Simulation summary

fluorite-type nickel disilicide was studied in r2SCAN, where its mean linear thermal expansion coefficient at 300 K within the full quasi-harmonic approximation (r2SCAN) equals 10.3 10⁻⁶/K and its fraction of the positive contribution to thermal expansion canceled by modes with negative Grüneisen parameters at 300 K (r2SCAN) equals 0.00 %. When NiSi2 (Fm-3m) is measured, the linear thermal expansion coefficient is 12.06 10⁻⁶/K.

Ni20 P13 Zr6 in P-6, No. 174 was studied in r2SCAN, where its mean linear thermal expansion coefficient at 300 K within the full quasi-harmonic approximation (r2SCAN) equals 11.6 10⁻⁶/K and its fraction of the positive contribution to thermal expansion canceled by modes with negative Grüneisen parameters at 300 K (r2SCAN) equals 0.00 %.

Within r2SCAN, Bi2 O6 Sr1 in P-31m, No. 162 is found to have a mean linear thermal expansion coefficient at 300 K within the full quasi-harmonic approximation (r2SCAN) of 7.4 10⁻⁶/K, a fraction of the positive contribution to thermal expansion canceled by modes with negative Grüneisen parameters at 300 K (r2SCAN) of 10 %, a minimum eigenvalue of the thermal expansion tensor at T = 300 K calculated with r2SCAN of 5.0 10⁻⁶/K and a r2SCAN linear thermal expansion coefficient (LTEC) along the direction of maximum expansion at 300 K of 11.3 10⁻⁶/K.

Ca2 Nd1 O6 Ru1 in Pc, No. 7 was studied in r²SCAN+rVV10, where its mean linear thermal expansion coefficient at 300 K within the full quasi-harmonic approximation (r2SCAN) equals 8.4 10⁻⁶/K and its fraction of the positive contribution to thermal expansion canceled by modes with negative Grüneisen parameters at 300 K (r2SCAN) equals 0.00 %.

Within r2SCAN, CF-type calcium monoaluminate is found to have a mean linear thermal expansion coefficient at 300 K within the full quasi-harmonic approximation (r2SCAN) of 8.4 10⁻⁶/K, a fraction of the positive contribution to thermal expansion canceled by modes with negative Grüneisen parameters at 300 K (r2SCAN) of 0.00 %, a minimum eigenvalue of the thermal expansion tensor at T = 300 K calculated with r2SCAN of 6.8 10⁻⁶/K and a r2SCAN linear thermal expansion coefficient (LTEC) along the direction of maximum expansion at 300 K of 10.1 10⁻⁶/K. Experiment gives CaAl2O4 (P21/c) a linear thermal expansion coefficient of 6.5 10⁻⁶/K (273 to 1073 K).